PW91 gives CaCN2 (calcium carbodiimide) [R-3m] (+3% shear strain between [0001] and [1-100]) a hole mass (harmonic mean over directions) of 0.894 m_e.
PBE+rVV10L gives PbS2O5 [P2_1/c] a hole mass (harmonic mean over directions) of 1.563 m_e.
DFT (LDA) predicts that LiCaP (lithium calcium phosphide) [P-62m] (+1% biaxial strain in the (0001) plane) has a hole mass (harmonic mean over directions) of 0.309 m_e.
DFT-PBE gives Ga2AlPAs2 [Imm2] a hole mass (harmonic mean over directions) of 0.168 m_e, a shear modulus (Hill average) of 43.28 GPa, a Young's modulus (Hill average) of 107.2 GPa, a Poisson's ratio (Hill average) of 0.238 and a Vickers hardness (empirical estimate) of 6.535 GPa.
DFT-PBEsol predicts that cubic strontium zirconium trioxide [Pm-3m] (at 5 GPa) (remark: doubtful) has a hole mass (harmonic mean over directions) of 1.191 m_e.
r2SCAN+rVV10 gives ordered SnS0.25Se0.25Te0.5 [Pm] a hole mass (harmonic mean over directions) of 0.370 m_e.
DFT-PBEsol predicts that MgSiAs2O8 [Amm2] (-2% uniaxial strain along [010]) (remark: doubtful) has a hole mass (harmonic mean over directions) of 3.294 m_e.
DFT (LDA) predicts that GeBiSbTe4 [R-3m] (+2% uniaxial strain along [1-100], other dimensions held) has a hole mass (harmonic mean over directions) of 0.088 m_e.
DFT (LDA) predicts that TiF2Cl2 [Cmmm] (+1% biaxial strain in the (010) plane) (remark: doubtful) has a hole mass (harmonic mean over directions) of 1.453 m_e.
DFT-PBEsol gives Cd2ZnTe3 (cadmium zinc telluride) [Imm2] a hole mass (harmonic mean over directions) of 0.161 m_e.
RPBE predicts that ScBN2 [R3m] (remark: doubtful) has a hole mass (harmonic mean over directions) of 2.983 m_e.
DFT-PBEsol predicts that LaBi3O8 (lanthanum bismuth oxide) [Cm] (remark: doubtful) has a hole mass (harmonic mean over directions) of 2.615 m_e.